Calculations on the band of the O-H stretch of weakly hydrogen-bonded OH bonded to Si (the lower in wavenumber of 2 such; one mode per cell) at the reacting site after the step O-SiMe3* + AlMe3 → O-AlMe2* + SiMe4 (earlier: SiMe3(NMe2) binds at O-H and loses NMe2 as HNMe2) on α-cristobalite SiO2(101) with 4.9 single silanols per nm² (1.6 nm² cell) with DFT (PBEsol) (remark: the product may have lower forms) yield an average length of the bonds undergoing the stretching vibration of 0.980 Å.